Relaxed structures from a DFT study of these cases:
- tricarbonyl(trimethylenemethane)ruthenium adsorbed on a full inhibitor layer of butanethiol (bound by BuSH + OH* → C4H9S* + H2O; 5.8 per nm²) on hydroxylated hexagonal La2O3(0001), with 10.0 OH per nm²
- the reaction Ru(tmm)(CO)3 → RuC7H6O3* (in which the surface's O-H bond parts; Ru(tmm)(CO)3 = tricarbonyl(trimethylenemethane)ruthenium) at a full inhibitor layer of butanethiol (bound by BuSH + OH* → C4H9S* + H2O; 5.8 per nm²) on hydroxylated hexagonal La2O3(0001), with 10.0 OH per nm²
- the reaction [C4H9S]* + Ru(tmm)(CO)3 → [C4H9S]Ru(tmm)(CO)2* + CO (Ru(tmm)(CO)3 = tricarbonyl(trimethylenemethane)ruthenium) at a full inhibitor layer of butanethiol (bound by BuSH + OH* → C4H9S* + H2O; 5.8 per nm²) on hydroxylated hexagonal La2O3(0001), with 10.0 OH per nm²
- the reaction Ru(tmm)(CO)3 → Ru(tmm)(CO)2* + CO (Ru(tmm)(CO)3 = tricarbonyl(trimethylenemethane)ruthenium) at a full inhibitor layer of butanethiol (bound by BuSH + OH* → C4H9S* + H2O; 5.8 per nm²) on hydroxylated hexagonal La2O3(0001), with 10.0 OH per nm²
- tricarbonyl(trimethylenemethane)ruthenium adsorbed on a full inhibitor layer of butanethiol (bound by BuSH + OH* → C4H9S* + H2O; 5.8 per nm²), less one molecule per cell, on hydroxylated hexagonal La2O3(0001), with 10.0 OH per nm²
- the reaction Ru(tmm)(CO)3 → RuC7H6O3* (in which the surface's O-H bond parts; Ru(tmm)(CO)3 = tricarbonyl(trimethylenemethane)ruthenium) at a full inhibitor layer of butanethiol (bound by BuSH + OH* → C4H9S* + H2O; 5.8 per nm²), less one molecule per cell, on hydroxylated hexagonal La2O3(0001), with 10.0 OH per nm²
- the reaction [C4H9S]* + Ru(tmm)(CO)3 → [C4H9S]Ru(tmm)(CO)2* + CO (Ru(tmm)(CO)3 = tricarbonyl(trimethylenemethane)ruthenium) at a full inhibitor layer of butanethiol (bound by BuSH + OH* → C4H9S* + H2O; 5.8 per nm²), less one molecule per cell, on hydroxylated hexagonal La2O3(0001), with 10.0 OH per nm²
- the reaction Ru(tmm)(CO)3 → Ru(tmm)(CO)2* + CO (Ru(tmm)(CO)3 = tricarbonyl(trimethylenemethane)ruthenium) at a full inhibitor layer of butanethiol (bound by BuSH + OH* → C4H9S* + H2O; 5.8 per nm²), less one molecule per cell, on hydroxylated hexagonal La2O3(0001), with 10.0 OH per nm²

They can include metastable forms and reference structures, such as a clean host or a free molecule. Learned potentials proposed many of the starting structures, and made any amorphous part.

A slab (C35H74La36O56RuS7), relaxed in r2SCAN+rVV10 with the first 45 atoms held:
209
Lattice="11.7859 0 0 -5.893 10.2069 0 0 0 35" pbc="T T F"
O 1.963 1.134 6
O 5.891 1.134 6
O 9.82 1.134 6
O -0.001 4.536 6
O 3.927 4.536 6
O 7.856 4.536 6
O -1.966 7.938 6
O 1.963 7.938 6
O 5.891 7.938 6
La -0.001 2.267 6.603
La 3.928 2.267 6.603
La 7.856 2.267 6.603
La -1.965 5.67 6.603
La 1.963 5.67 6.603
La 5.892 5.67 6.603
La -3.93 9.072 6.603
La -0.001 9.072 6.603
La 3.928 9.072 6.603
O 3.926 0 8.106
O 7.855 0 8.106
O 11.784 0 8.106
O 1.962 3.402 8.106
O 5.891 3.402 8.106
O 9.82 3.402 8.106
O -0.002 6.805 8.106
O 3.926 6.805 8.106
O 7.855 6.805 8.106
La 1.96 1.131 9.585
La 5.888 1.131 9.585
La 9.817 1.131 9.585
La -0.005 4.533 9.585
La 3.924 4.533 9.585
La 7.853 4.533 9.585
La -1.969 7.936 9.585
La 1.96 7.936 9.585
La 5.888 7.936 9.585
O -0.004 2.265 10.241
O 3.924 2.265 10.241
O 7.853 2.265 10.241
O -1.968 5.668 10.241
O 1.96 5.668 10.241
O 5.889 5.668 10.241
O -3.933 9.07 10.241
O -0.004 9.07 10.241
O 3.924 9.07 10.241
O 5.891 1.062 12.017
O 1.91 1.172 12.034
O 9.865 1.165 12.026
O 5.89 7.9 11.961
O 3.965 4.582 12.069
O 7.808 4.567 12.075
O -1.911 7.916 12.123
O 1.901 7.9 12.124
O -0.002 4.552 12.304
La 3.901 2.248 12.674
La 7.88 2.233 12.676
La -2.046 5.652 12.738
La 5.891 5.741 12.695
La -3.992 9.104 12.723
La 0.002 9.094 12.671
La 3.978 9.098 12.727
La -0.011 2.183 12.844
La 2.035 5.644 12.763
O 5.879 9.95 13.985
O 5.889 2.864 14.092
O 2.475 3.33 14.331
O 9.338 3.29 14.318
O -3.982 7.144 14.267
O 3.958 7.159 14.312
O 8.086 0.203 14.413
O 3.723 0.273 14.418
H 5.877 3.668 14.663
O -1.674 5.914 15.136
O 0.007 8.711 15.092
O 5.878 5.236 15.218
O 1.632 5.918 15.201
O 0.003 2.277 15.456
La 5.918 7.786 15.64
La 5.862 0.875 15.686
La 2.125 1.42 15.847
La 9.691 1.361 15.844
La 8.092 4.731 15.763
La 3.703 4.782 15.815
La -2.062 8.048 15.894
La 2.075 8.089 15.901
La -0.025 4.566 16.031
O 7.471 2.53 16.444
O 4.356 2.579 16.519
O 4.268 9.315 16.532
O -4.254 9.36 16.498
H 7.498 2.376 17.401
H -4.039 9.334 17.442
H 4.196 2.484 17.467
H 4.148 9.273 17.491
S 0.007 6.92 17.756
S 7.843 6.597 17.878
S 4.126 6.833 17.924
S 7.678 0.186 18.003
S -1.851 3.454 18.041
S -1.855 10.118 18.045
S 1.865 3.546 18.107
H 0.236 1.781 18.346
H 4.272 4.47 18.515
H 1.899 1.161 18.619
C 1.204 1.991 18.814
H 5.778 5.361 18.804
C 4.69 5.406 18.907
H 8.036 2.614 19.271
H -1.497 5.999 19.322
H 6.376 7.903 19.26
H -3.727 8.491 19.327
H 2.266 8.451 19.348
C 8.728 3.451 19.422
H 8.171 4.388 19.361
C -0.679 6.715 19.427
C -4.362 7.599 19.356
C 4.513 0.857 19.538
H 5.58 1.091 19.476
H 3.959 1.802 19.514
C 1.661 9.35 19.491
H 0.619 9.034 19.565
H -1.12 7.677 19.709
H 0.628 5.215 20.216
C 1.012 2.104 20.316
C 4.29 5.503 20.368
H 3.201 5.586 20.445
H 1.222 6.845 20.435
H 11.191 0.687 20.488
H 0.366 2.959 20.53
C 0.315 6.234 20.468
H 9.043 0.174 20.65
H -4.901 10.176 20.575
H 7.02 5.955 20.676
H -3.102 6.514 20.716
C 7.645 6.852 20.662
C 2.097 10.093 20.741
C 4.185 0.103 20.819
H 7.423 0.819 20.826
H 1.978 2.315 20.79
C 9.395 3.311 20.783
H 4.193 3.412 20.771
H 4.713 6.416 20.803
H -1.15 9.368 20.836
H -2.767 10.035 20.805
C 0.409 0.835 20.904
H 9.883 2.335 20.852
H -1.597 4.059 20.869
H 5.813 4.06 20.862
C 4.77 4.271 21.125
H 7.903 4.441 21.836
H -3.906 8.654 21.808
H 7.624 2.717 21.86
C 8.408 3.478 21.936
H -1.221 5.732 21.898
C -0.275 6.283 21.874
C 7.323 7.716 21.878
H 6.263 7.988 21.861
H 2.503 8.348 21.926
H 0.852 8.921 22.032
C 1.894 9.255 21.997
C 4.48 0.888 22.092
H 5.501 1.286 22.051
H 3.819 1.759 22.142
H -0.535 7.318 22.124
C 0.354 0.88 22.423
C 4.631 4.405 22.63
H 0.894 4.666 22.722
H 1.36 0.974 22.844
H -0.22 1.745 22.765
H 5.79 10.188 22.843
H 3.59 4.591 22.905
C 0.67 5.718 22.924
H 1.62 6.261 22.924
H 5.224 5.244 22.998
H 4.962 3.507 23.157
C 7.669 7.046 23.201
H 9.172 0.104 23.286
C 9.068 3.401 23.306
H 7.133 6.102 23.33
H -3.047 6.825 23.259
C 2.229 10.009 23.275
C 4.302 0.049 23.352
H 7.515 0.707 23.366
H -1.939 4.161 23.411
H -0.907 9.404 23.362
H -2.608 9.861 23.42
H 9.531 2.427 23.47
O 4.378 7.697 23.588
H 0.248 5.782 23.931
H -4.37 7.692 24.045
H 8.339 3.559 24.105
H 2.047 9.4 24.163
H 4.49 0.637 24.253
C 4.031 7.183 24.55
O 2.338 3.756 25.224
C 2.782 4.756 25.558
H 6.389 5.982 26.072
Ru 3.563 6.376 26.215
C 1.917 7.319 26.454
O 0.938 7.89 26.615
H 5.609 4.45 26.722
C 5.594 5.53 26.653
H 5.659 8.186 26.911
C 4.879 7.685 27.47
C 5 6.281 27.715
H 4.337 8.294 28.182
C 3.857 5.673 28.323
H 3.837 4.596 28.434
H 3.293 6.239 29.054

A slab (C35H74La36O56RuS7), relaxed in r2SCAN+rVV10 with the first 45 atoms held:
209
Lattice="11.7859 0 0 -5.893 10.2069 0 0 0 35" pbc="T T F"
O 1.963 1.134 6
O 5.891 1.134 6
O 9.82 1.134 6
O -0.001 4.536 6
O 3.927 4.536 6
O 7.856 4.536 6
O -1.966 7.938 6
O 1.963 7.938 6
O 5.891 7.938 6
La -0.001 2.267 6.603
La 3.928 2.267 6.603
La 7.856 2.267 6.603
La -1.965 5.67 6.603
La 1.963 5.67 6.603
La 5.892 5.67 6.603
La -3.93 9.072 6.603
La -0.001 9.072 6.603
La 3.928 9.072 6.603
O 3.926 0 8.106
O 7.855 0 8.106
O 11.784 0 8.106
O 1.962 3.402 8.106
O 5.891 3.402 8.106
O 9.82 3.402 8.106
O -0.002 6.805 8.106
O 3.926 6.805 8.106
O 7.855 6.805 8.106
La 1.96 1.131 9.585
La 5.888 1.131 9.585
La 9.817 1.131 9.585
La -0.005 4.533 9.585
La 3.924 4.533 9.585
La 7.853 4.533 9.585
La -1.969 7.936 9.585
La 1.96 7.936 9.585
La 5.888 7.936 9.585
O -0.004 2.265 10.241
O 3.924 2.265 10.241
O 7.853 2.265 10.241
O -1.968 5.668 10.241
O 1.96 5.668 10.241
O 5.889 5.668 10.241
O -3.933 9.07 10.241
O -0.004 9.07 10.241
O 3.924 9.07 10.241
O 5.892 1.061 12.016
O 1.914 1.173 12.03
O 9.863 1.165 12.022
O 5.889 7.902 11.96
O 3.966 4.583 12.069
O 7.808 4.566 12.074
O -1.911 7.915 12.124
O 1.902 7.9 12.123
O -0.002 4.553 12.301
La 3.904 2.249 12.672
La 7.88 2.232 12.675
La -2.047 5.653 12.737
La 5.894 5.744 12.696
La -3.993 9.105 12.723
La 0.002 9.094 12.672
La 3.977 9.099 12.727
La -0.01 2.179 12.838
La 2.034 5.643 12.761
O 5.881 9.969 13.973
O 5.894 2.859 14.095
O 2.476 3.327 14.33
O 9.335 3.287 14.32
O -3.993 7.135 14.258
O 3.96 7.162 14.316
O 8.086 0.198 14.412
O 3.722 0.272 14.414
H 5.872 3.664 14.665
O -1.681 5.913 15.136
O 0.005 8.708 15.092
O 5.872 5.23 15.218
O 1.63 5.917 15.199
O 0.003 2.281 15.459
La 5.916 7.773 15.644
La 5.862 0.872 15.688
La 2.124 1.418 15.838
La 9.694 1.358 15.842
La 8.086 4.722 15.759
La 3.697 4.779 15.818
La -2.062 8.044 15.895
La 2.076 8.087 15.9
La -0.028 4.566 16.03
O 7.473 2.52 16.449
O 4.357 2.578 16.519
O 4.272 9.311 16.528
O -4.254 9.356 16.489
H 7.503 2.365 17.406
H -4.043 9.335 17.434
H 4.196 2.486 17.466
H 4.147 9.272 17.487
S 0 6.922 17.756
S 7.835 6.592 17.873
S 4.121 6.829 17.931
S 7.68 0.169 18.008
S -1.85 3.447 18.039
S -1.856 10.117 18.041
S 1.868 3.552 18.103
H 0.246 1.776 18.309
H 4.27 4.475 18.549
H 1.91 1.162 18.593
C 1.209 1.987 18.788
C 4.676 5.416 18.94
H 5.766 5.375 18.854
H 6.376 7.918 19.245
H 8.026 2.624 19.264
H -1.508 6.006 19.323
C -4.366 7.603 19.346
H -3.72 8.487 19.319
C 8.729 3.45 19.419
H 8.184 4.395 19.364
C -0.686 6.719 19.428
H 2.256 8.438 19.363
C 4.51 0.858 19.535
H 5.579 1.082 19.479
H 3.964 1.808 19.505
C 1.654 9.339 19.501
H 0.61 9.03 19.574
H -1.12 7.681 19.715
H 0.629 5.213 20.184
C 1 2.083 20.288
H 11.17 0.676 20.418
C 4.249 5.528 20.393
H 3.158 5.602 20.447
H 1.211 6.841 20.444
H 0.357 2.94 20.504
C 0.309 6.224 20.461
H -4.929 10.152 20.53
H 9.039 0.168 20.65
H 6.996 5.96 20.658
H -3.124 6.508 20.712
C 7.626 6.853 20.653
C 2.091 10.093 20.744
C 4.169 0.11 20.816
H 7.423 0.824 20.814
H 1.962 2.282 20.776
H 9.857 2.306 20.849
C 9.395 3.295 20.779
H 4.198 3.434 20.792
H 4.656 6.45 20.825
H -1.173 9.372 20.841
H -2.785 10.049 20.797
C 0.381 0.812 20.854
H -1.58 4.023 20.862
H 5.788 4.135 20.974
C 4.725 4.311 21.177
H 7.928 4.462 21.824
H 6.246 7.995 21.849
H -3.913 8.639 21.821
H 7.613 2.743 21.862
C 8.413 3.49 21.931
H -1.245 5.709 21.864
C -0.281 6.228 21.868
C 7.302 7.708 21.873
H 5.482 1.299 22.045
H 2.503 8.381 21.982
C 1.884 9.285 22.019
C 4.462 0.899 22.088
H 3.799 1.768 22.134
H 0.845 8.943 22.059
H -0.506 7.257 22.173
C 0.299 0.846 22.372
H 0.875 4.547 22.592
H -0.265 1.719 22.71
C 4.499 4.434 22.675
H 1.299 0.915 22.811
H 5.711 10.16 22.778
H 3.434 4.538 22.897
C 0.645 5.576 22.884
H 1.592 6.119 22.953
H 5.005 5.316 23.071
H 4.875 3.559 23.212
H -3.099 6.763 23.249
C 7.624 7.012 23.189
C 4.286 0.061 23.347
H 9.148 0.193 23.271
H 7.488 0.791 23.314
C 9.072 3.415 23.302
H 7.061 6.081 23.297
C 2.206 10.093 23.267
H -1.928 4.168 23.399
H -0.929 9.412 23.355
H -2.625 9.876 23.421
H 9.526 2.438 23.473
O 4.406 7.756 23.773
H 0.203 5.552 23.882
H -4.406 7.648 24.042
H 8.346 3.586 24.101
H 4.483 0.645 24.249
H 2.023 9.526 24.181
C 3.845 7.484 24.733
H 3.413 4.434 25.223
O 0.126 7.791 25.556
C 1.199 7.516 25.846
H 1.732 4.47 25.964
C 2.76 4.808 26
H 5.321 5.397 26.44
Ru 2.971 7.014 26.365
C 4.629 5.754 27.193
C 3.326 5.169 27.262
C 3.399 8.634 27.285
O 3.662 9.586 27.862
H 5.072 6.152 28.098
H 1.39 5.483 28.19
C 2.424 5.803 28.173
H 2.815 6.204 29.1

A slab (C35H74La36O56RuS7), relaxed in r2SCAN+rVV10 with the first 45 atoms held:
209
Lattice="11.7859 0 0 -5.893 10.2069 0 0 0 35" pbc="T T F"
O 1.963 1.134 6
O 5.891 1.134 6
O 9.82 1.134 6
O -0.001 4.536 6
O 3.927 4.536 6
O 7.856 4.536 6
O -1.966 7.938 6
O 1.963 7.938 6
O 5.891 7.938 6
La -0.001 2.267 6.603
La 3.928 2.267 6.603
La 7.856 2.267 6.603
La -1.965 5.67 6.603
La 1.963 5.67 6.603
La 5.892 5.67 6.603
La -3.93 9.072 6.603
La -0.001 9.072 6.603
La 3.928 9.072 6.603
O 3.926 0 8.106
O 7.855 0 8.106
O 11.784 0 8.106
O 1.962 3.402 8.106
O 5.891 3.402 8.106
O 9.82 3.402 8.106
O -0.002 6.805 8.106
O 3.926 6.805 8.106
O 7.855 6.805 8.106
La 1.96 1.131 9.585
La 5.888 1.131 9.585
La 9.817 1.131 9.585
La -0.005 4.533 9.585
La 3.924 4.533 9.585
La 7.853 4.533 9.585
La -1.969 7.936 9.585
La 1.96 7.936 9.585
La 5.888 7.936 9.585
O -0.004 2.265 10.241
O 3.924 2.265 10.241
O 7.853 2.265 10.241
O -1.968 5.668 10.241
O 1.96 5.668 10.241
O 5.889 5.668 10.241
O -3.933 9.07 10.241
O -0.004 9.07 10.241
O 3.924 9.07 10.241
O 5.885 1.061 12.015
O 1.908 1.171 12.034
O 9.866 1.165 12.027
O 5.894 7.9 11.959
O 3.963 4.582 12.071
O 7.808 4.567 12.073
O -1.908 7.917 12.122
O 1.902 7.9 12.122
O 0 4.554 12.3
La 3.896 2.248 12.681
La 7.876 2.231 12.677
La -2.045 5.654 12.739
La 5.891 5.742 12.692
La -3.988 9.104 12.726
La 0.004 9.097 12.677
La 3.979 9.096 12.728
La -0.011 2.188 12.845
La 2.034 5.646 12.766
O 5.885 9.932 13.994
O 5.884 2.855 14.096
O 2.461 3.336 14.337
O 9.33 3.291 14.308
O -3.973 7.14 14.267
O 3.96 7.17 14.313
O 8.087 0.194 14.407
O 3.723 0.282 14.427
H 5.876 3.666 14.659
O -1.659 5.909 15.134
O 0.006 8.716 15.101
O 5.871 5.235 15.199
O 1.645 5.931 15.206
O -0.004 2.271 15.436
La 5.927 7.792 15.634
La 5.845 0.879 15.704
La 8.093 4.736 15.749
La 9.684 1.358 15.837
La 3.712 4.787 15.818
La 2.113 1.418 15.863
La -2.051 8.04 15.912
La 2.081 8.1 15.904
La -0.005 4.562 16.027
O 7.454 2.53 16.44
O 4.345 2.588 16.529
O 4.282 9.316 16.54
O -4.233 9.355 16.513
H 7.496 2.4 17.4
H 4.144 2.48 17.469
H -4.045 9.325 17.463
H 4.165 9.272 17.499
S 0.011 6.914 17.766
S 7.824 6.594 17.885
S 4.154 6.822 17.91
S 7.701 0.2 18.006
S -1.878 3.509 17.954
S 1.839 3.486 18.138
S -1.903 10.153 18.09
H 4.271 4.464 18.543
H 1.681 1.132 18.739
H 0.09 1.96 18.772
C 4.659 5.408 18.946
H 5.751 5.365 18.914
C 1.147 2.046 19.041
H 6.378 7.96 19.231
H 2.221 8.329 19.171
H 8.054 2.703 19.274
H -1.555 6.015 19.287
H 5.694 1.026 19.418
C 8.803 3.492 19.409
H 8.297 4.459 19.441
C -0.743 6.735 19.412
C -4.378 7.61 19.359
H -3.703 8.473 19.359
C 1.786 9.291 19.449
C 4.626 0.839 19.562
H 4.114 1.807 19.587
H -1.199 7.7 19.652
H 0.737 9.111 19.69
H 0.536 5.262 20.299
H 3.041 5.59 20.327
C 4.135 5.55 20.362
H 3.586 10.014 20.372
C 1.294 2.2 20.547
C 0.201 6.283 20.512
H 1.1 6.902 20.515
H 10.04 2.238 20.619
H 6.898 5.96 20.637
C 2.53 9.875 20.637
C 9.592 3.234 20.678
H -1.361 3.942 20.729
C 7.542 6.843 20.665
H 2.35 2.347 20.797
H 4.301 3.46 20.78
H -3.218 6.478 20.769
H 4.476 6.506 20.78
H -1.049 9.304 20.797
H 1.195 0.081 20.868
C 4.379 0.085 20.862
H 8.031 0.666 20.866
H 0.773 3.105 20.875
H -2.587 10.115 20.984
H -0.318 0.9 21.152
C 0.763 0.988 21.302
C 4.568 4.403 21.264
H 5.66 4.389 21.366
H 2.871 8.006 21.641
H 6.193 8.146 21.731
H 5.969 1.07 21.934
H 7.927 2.628 21.914
H -1.39 5.767 21.877
C -0.472 6.364 21.881
C 7.18 7.69 21.881
C 2.417 8.978 21.865
C 8.762 3.339 21.952
H 8.307 4.334 22.013
H -3.896 8.518 21.971
C 4.917 0.804 22.097
H -0.796 7.397 22.058
H 1.357 8.778 22.061
H 4.381 1.748 22.235
H 2.827 4.352 22.541
C 3.906 4.486 22.63
C 1.079 1.061 22.788
H 0.697 4.852 22.9
H 4.116 9.802 22.932
H 2.157 1.115 22.953
C 0.428 5.905 23.019
H 1.358 6.478 23.043
H 10.079 2.089 23.128
H 4.077 5.465 23.088
H 6.443 6.07 23.112
C 3.06 9.576 23.107
H 0.642 1.954 23.24
C 9.619 3.077 23.184
C 7.176 6.88 23.17
H 0.701 0.193 23.334
H 4.285 3.731 23.319
H -1.362 3.811 23.257
H -0.476 9.266 23.294
H 8.461 0.304 23.392
H -3.628 6.432 23.355
C -1.102 10.159 23.356
H -2.133 9.829 23.508
H -0.061 6.014 23.99
H 6.919 7.498 24.033
H 3.004 8.894 23.958
H 9.04 3.122 24.107
H 5.09 0.503 24.25
H 6.232 2.436 24.272
H 6.796 4.182 24.298
C 6.513 3.301 24.861
O 2.761 2.132 25.558
O 4.24 6.496 25.657
C 3.643 2.743 25.957
C 4.557 5.454 26.009
C 7.09 3.098 26.155
H 6.264 1.103 26.354
H 7.602 5.193 26.385
Ru 5.155 3.732 26.586
C 6.55 1.999 26.891
C 7.304 4.293 26.91
H 6.856 1.859 27.921
H 7.629 4.21 27.94
C 4.577 3.895 28.404
O 4.268 3.98 29.501

A slab (C28H68La36O53S7), relaxed in r2SCAN+rVV10 with the first 45 atoms held:
192
Lattice="11.7859 0 0 -5.893 10.2069 0 0 0 32.5" pbc="T T F"
O 1.963 1.134 6
O 5.891 1.134 6
O 9.82 1.134 6
O -0.001 4.536 6
O 3.927 4.536 6
O 7.856 4.536 6
O -1.966 7.938 6
O 1.963 7.938 6
O 5.891 7.938 6
La -0.001 2.267 6.603
La 3.928 2.267 6.603
La 7.856 2.267 6.603
La -1.965 5.67 6.603
La 1.963 5.67 6.603
La 5.892 5.67 6.603
La -3.93 9.072 6.603
La -0.001 9.072 6.603
La 3.928 9.072 6.603
O 3.926 0 8.106
O 7.855 0 8.106
O 11.784 0 8.106
O 1.962 3.402 8.106
O 5.891 3.402 8.106
O 9.82 3.402 8.106
O -0.002 6.805 8.106
O 3.926 6.805 8.106
O 7.855 6.805 8.106
La 1.96 1.131 9.585
La 5.888 1.131 9.585
La 9.817 1.131 9.585
La -0.005 4.533 9.585
La 3.924 4.533 9.585
La 7.853 4.533 9.585
La -1.969 7.936 9.585
La 1.96 7.936 9.585
La 5.888 7.936 9.585
O -0.004 2.265 10.241
O 3.924 2.265 10.241
O 7.853 2.265 10.241
O -1.968 5.668 10.241
O 1.96 5.668 10.241
O 5.889 5.668 10.241
O -3.933 9.07 10.241
O -0.004 9.07 10.241
O 3.924 9.07 10.241
O 5.89 1.061 12.015
O 1.911 1.172 12.031
O 9.865 1.165 12.024
O 5.889 7.901 11.959
O 3.965 4.583 12.072
O 7.808 4.566 12.073
O -1.91 7.916 12.122
O 1.901 7.899 12.121
O -0.002 4.553 12.305
La 3.9 2.247 12.676
La 7.88 2.232 12.677
La -2.048 5.653 12.739
La 5.894 5.743 12.694
La -3.992 9.105 12.723
La 0.003 9.095 12.672
La 3.977 9.098 12.727
La -0.01 2.18 12.848
La 2.033 5.645 12.763
O 5.88 9.953 13.98
O 5.889 2.858 14.095
O 2.468 3.326 14.331
O 9.333 3.29 14.32
O -3.988 7.139 14.257
O 3.955 7.166 14.318
O 8.088 0.198 14.409
O 3.723 0.278 14.422
H 5.877 3.666 14.66
O -1.678 5.915 15.135
O 0.007 8.711 15.093
O 5.875 5.235 15.207
O 1.633 5.919 15.205
O 0.001 2.273 15.455
La 5.921 7.78 15.639
La 5.859 0.874 15.691
La 9.688 1.355 15.846
La 8.089 4.729 15.762
La 3.704 4.779 15.813
La 2.123 1.422 15.857
La -2.058 8.047 15.9
La 2.076 8.089 15.905
La -0.025 4.564 16.027
O 7.469 2.525 16.448
O 4.362 2.585 16.525
O 4.274 9.309 16.538
O -4.248 9.36 16.499
H 7.5 2.383 17.407
H -4.04 9.338 17.445
H 4.186 2.492 17.47
H 4.166 9.256 17.498
S -0.006 6.917 17.759
S 7.816 6.605 17.877
S 4.133 6.812 17.917
S 7.688 0.189 18.001
S -1.852 3.471 18.017
S 1.86 3.547 18.105
S -1.864 10.132 18.061
H 0.209 1.835 18.503
H 4.286 4.467 18.575
H 1.87 1.179 18.685
C 1.209 2.031 18.904
C 4.652 5.42 18.977
H 5.744 5.398 18.95
H 6.366 7.978 19.216
H 2.328 8.396 19.246
H 8.052 2.626 19.268
H -1.581 6.061 19.294
C -4.388 7.633 19.341
H -3.716 8.498 19.331
H 5.596 1.181 19.401
C 8.752 3.458 19.414
H 8.197 4.399 19.375
C -0.749 6.76 19.412
C 4.552 0.881 19.536
C 1.744 9.297 19.454
H 3.937 1.788 19.561
H 0.706 8.988 19.574
H -1.176 7.736 19.661
H 0.486 5.243 20.282
C 1.124 2.195 20.412
H 3.031 5.559 20.367
C 4.125 5.557 20.395
H 9.196 0.097 20.535
C 0.195 6.277 20.496
H 1.119 6.86 20.483
H 0.461 3.033 20.644
H 6.907 5.982 20.617
C 7.545 6.868 20.646
H -3.213 6.509 20.742
C 2.267 9.984 20.702
H 1.238 0.082 20.764
C 4.38 0.105 20.835
H -0.392 0.704 20.756
H 9.929 2.321 20.808
H 2.112 2.463 20.804
C 9.441 3.299 20.76
H 4.324 3.474 20.829
H -1.551 4.047 20.848
H 4.439 6.524 20.806
H -0.828 9.46 20.841
H 7.584 0.691 20.886
H -2.523 9.892 20.876
C 0.627 0.927 21.093
C 4.614 4.424 21.286
H 5.71 4.418 21.313
H 7.666 2.707 21.829
H 6.166 8.098 21.756
H 2.806 8.184 21.751
C 8.465 3.451 21.923
H 7.98 4.428 21.852
H -1.413 5.862 21.876
C -0.449 6.382 21.877
C 7.182 7.7 21.871
H -3.941 8.569 21.932
C 2.201 9.081 21.928
H 5.59 1.458 22.002
C 4.621 0.951 22.08
H 3.87 1.745 22.129
H -0.685 7.433 22.087
H 1.173 8.728 22.058
C 0.666 1.038 22.61
H 2.978 4.357 22.704
C 4.06 4.506 22.701
H 0.613 4.749 22.82
H 1.685 1.222 22.96
H 0.046 1.869 22.955
C 0.432 5.816 22.98
H 1.405 6.314 22.998
H 0.307 0.127 23.095
H 4.256 5.487 23.143
H 6.623 6.03 23.143
H 3.701 10.122 23.094
C 7.286 6.899 23.163
C 2.668 9.779 23.196
C 9.137 3.321 23.282
H -3.481 6.531 23.313
C 4.571 0.126 23.359
H 7.943 0.449 23.409
H 9.588 2.335 23.407
H 4.505 3.752 23.355
H -1.857 4.065 23.4
H -0.532 9.578 23.374
H -2.278 9.808 23.449
H -0.023 5.933 23.966
H 7.018 7.503 24.032
H 8.422 3.466 24.095
H 2.618 9.118 24.064
H 4.692 0.751 24.245
